{"formula": "monoclinic Zr₂₄P₈H", "sg": "P2", "case": "(100) face", "xc": "r2SCAN+rVV10", "work function [eV]": 3.41}
{"formula": "Ti3MoAl2", "sg": "P-3m1", "case": "(10-12) surface", "xc": "r2SCAN", "work function [eV]": 4.57}
{"formula": "tetragonal Fe₈Al", "sg": "I4/mmm", "case": "(101) face", "xc": "r2SCAN", "work function [eV]": 4.03}
{"formula": "tetragonal Ca₅Si₃", "sg": "I4/mcm", "case": "(112) face", "xc": "r2SCAN", "work function [eV]": 2.26}
{"formula": "LaCu3Si2", "sg": "C2/m", "case": "(20-1) surface", "xc": "r2SCAN", "work function [eV]": 3.90}
{"formula": "hexagonal Mn₃Fe₂Si₃", "sg": "P6₃/mcm", "case": "(0001) face", "xc": "r2SCAN", "work function [eV]": 4.03}
{"formula": "cubic W₃Al₂C", "sg": "P4₁32", "case": "(211) face", "xc": "r2SCAN", "work function [eV]": 4.18}
{"formula": "AgV2O6", "sg": "P-1", "case": "(012) surface", "xc": "r2SCAN", "work function [eV]": 7.01}
{"formula": "2H-elemental silver", "case": "(101̄0) face", "xc": "r2SCAN", "work function [eV]": 4.38, "measured": "Ag (Fm-3m): work function 4.26 eV (pure bulk)"}
{"formula": "hexagonal Zr₂HgN", "sg": "P6₃/mmc", "case": "(101̄1) face", "xc": "r2SCAN", "work function [eV]": 3.88}
{"formula": "orthorhombic ThTaGe₂", "sg": "Pnma", "case": "(101) face", "xc": "r2SCAN+rVV10", "work function [eV]": 3.52}
{"formula": "monoclinic Ba₂W₂N₅", "sg": "C2/m", "case": "(001) face", "xc": "r2SCAN", "work function [eV]": 1.37}
{"formula": "BaPtGa", "sg": "P213", "case": "(110) surface", "xc": "r2SCAN", "work function [eV]": 2.16}
{"formula": "tetragonal CaPd₂Cu", "sg": "I4/mmm", "case": "(114) face", "xc": "r2SCAN", "work function [eV]": 3.25}
{"formula": "orthorhombic MoNiB₂", "sg": "Pnma", "case": "(210) face, spin polarization neglected", "xc": "r2SCAN", "work function [eV]": 5.06}
{"formula": "hexagonal Ti₄SiN₂", "sg": "P6₃/mmc", "case": "(101̄0) face", "xc": "r2SCAN", "work function [eV]": 3.84}
{"formula": "orthorhombic TiV₂C", "sg": "Cmcm", "case": "(021) face", "xc": "r2SCAN", "work function [eV]": 4.17}
{"formula": "CeB4", "sg": "P4/mbm", "case": "(111) surface", "xc": "PBEsol", "work function [eV]": 3.00}
{"formula": "tetragonal Ta₃Nb₂", "sg": "I4/mmm", "case": "(105) face", "xc": "r2SCAN+rVV10", "work function [eV]": 4.82}
{"formula": "orthorhombic GeTe (germanium monotelluride)", "sg": "Cmcm", "case": "(110) face", "xc": "r2SCAN+D4", "work function [eV]": 4.22, "measured": "GeTe (R3m): work function 4.8 eV (2e+20 carriers per cm³, p-type, from Al-Al2O3-GeTe junction, tunnelling)"}
{"formula": "cubic HfRh₃B", "sg": "Pm3̄m", "case": "(310) face", "xc": "PBEsol", "work function [eV]": 4.58}
{"formula": "Hf2Be2Ga", "sg": "P4/mbm", "case": "(111) surface", "xc": "r2SCAN", "work function [eV]": 4.10}
{"formula": "orthorhombic Ca₃Zn₂Sn₃", "sg": "Cmcm", "case": "(130) face", "xc": "r2SCAN", "work function [eV]": 3.65}
{"formula": "Pd4Cu5Si", "sg": "P-1", "case": "(10-2) surface", "xc": "r2SCAN", "work function [eV]": 4.83}